When Mg2IrH2 (#139) is calculated with r²SCAN, the intrinsic resistivity at 300 K is 26.0 μΩ-cm.